Calculated properties

compound	symmetry	case	method	remark	result
ordered Hf<sub>0.5</sub>Zr<sub>0.5</sub>O<sub>2</sub>	No. 7	(Si<sub>Hf</sub>–V<sub>O</sub>) defect complex, polar ortho. phase, Hf and Zr (001) planes stacked alternately, O site of coordination number 3, net charge -1, C1 defect symmetry	RPBE at r2SCAN's lattice	-	average Si–O bond length over 2 bonds to the defect Si 1.743 Å
ferroelectric orthorhombic HfO<sub>2</sub>	-	(Mg<sub>Hf</sub>–Si<sub>Hf</sub>) defect complex, C1-symmetric defect with net charge -2	r2SCAN	the structure may be metastable in r2SCAN	average Si–O bond length over 2 bonds to the defect Si 1.684 Å; total spin moment m<sub>spin</sub> 0 Bohr magnetons